First-principles data

BaCrP2O7 (P-1) by r2SCAN+U => C11 205 GPa, C12 37.4 GPa, C13 53.3 GPa, C22 72.3 GPa, C23 27.4 GPa, C33 142 GPa
CoSb2S2O4F12 (P-1) by r2SCAN+U+rVV10 => C44 5.2 GPa, C55 10.3 GPa, C66 13.2 GPa, C14 -4.6 GPa, C15 -0.5 GPa, C16 -1.5 GPa
ScTaRu2 (P4/mmm) by r²SCAN => C11 360 GPa, C12 173 GPa, C13 121 GPa, C33 415 GPa, C44 92.9 GPa, C66 148 GPa
CuMg2Nb2O8 (C2/c) by r²SCAN (remark: elastically unstable) => C46 72.6 GPa
Cu6ZnGa2 (C2/m) by r²SCAN => C44 69.7 GPa, C55 36.3 GPa, C66 79.9 GPa, C15 39.7 GPa, C25 -12.1 GPa, C35 -27.6 GPa
SrTi(PO4)2 (C2/m) by r²SCAN => C46 -16.7 GPa
C2HN3 (Cmc2_1) by r²SCAN => C44 333 GPa, C55 227 GPa, C66 217 GPa
La5Bi2O12 (C2/m) by r²SCAN => C11 198 GPa, C12 80.3 GPa, C13 88.2 GPa, C22 219 GPa, C23 82.0 GPa, C33 174 GPa
Hf2Mo2C3 (C2/m) by r²SCAN => C11 352 GPa, C12 123 GPa, C13 180 GPa, C22 442 GPa, C23 106 GPa, C33 466 GPa
MgRu2O6 (P321) by r²SCAN => C11 375 GPa, C12 145 GPa, C13 165 GPa, C33 286 GPa, C44 172 GPa, C14 1.7 GPa
Ca2SnO2Se2 (C2/m) by r²SCAN (remark: elastically unstable) => C44 3.2 GPa, C55 39.2 GPa, C66 18.1 GPa, C15 -12.2 GPa, C25 0.5 GPa, C35 -4.1 GPa
IrSi3P2 (P1) by r²SCAN => C44 88.6 GPa, C55 120 GPa, C66 122 GPa, C14 6.3 GPa, C15 3.1 GPa, C16 -19.3 GPa